tetragonal Fe4Ni (#87) by r2SCAN -> bulk elastic modulus 185 GPa; vs measured: Fe0.8Ni0.2 (alloy, ε (hcp), P63/mmc): bulk modulus = 171.8 GPa (high-pressure phase, extrapolated to zero pressure, diamond-anvil XRD)
rhombohedral KAl3(SO4)2(OH)6 (#166) by r2SCAN -> bulk elastic modulus 64 GPa
tetragonal NaBiCr2O8 (#119) by r2SCAN -> bulk elastic modulus 78 GPa
monoclinic MnNb2O6 (manganese(II) niobate) (#12) by r²SCAN+U -> bulk elastic modulus 116 GPa
monoclinic ordered ScPtSb0.5As0.5 (#6) by r2SCAN -> bulk elastic modulus 126 GPa
PdPtAl3 (P3m1) by r2SCAN -> bulk elastic modulus 154 GPa
tetragonal Nb2Co2Al (#127) by r2SCAN -> bulk elastic modulus 178 GPa
SrY5Mg6 (Immm) by r2SCAN -> bulk elastic modulus 39 GPa